| Formula | Space group | Case | Method | Electron work function [eV] |
|---|---|---|---|---|
| B20 MnSi | P213 | (201) surface | r2SCAN | 4.4 |
| (021) orthorhombic BMoTa surface | #63 | - | r2SCAN | 4.1 |